Calculated properties

formula & space group & method & m*$_{DOS}$ (electrons) [m0] & N$_{c}$ at room temperature [cm⁻³] & energy separation to the next conduction band of the same spin [eV] & E$_{CBM}$(opposite spin) − E$_{CBM}$ [eV] & m$_{dh}$* [m0] & 300 K effective density of valence-band states N$_{V}$ [cm⁻³] \\
\hline
monoclinic Fe$_{3}$OF$_{5}$ & C2/m, No. 12 & r2SCAN+U & 22 & 2.7e+21 & 0.07 & 1.93 & 26 & 3.2e+21 \\
Tutton salt Tl$_{2}$Co(SeO$_{4}$)$_{2}$·6H$_{2}$O & - & r2SCAN+U & 1.3 & 3.8e+19 & 0.01 & 0.06 & 12 & 1e+21 \\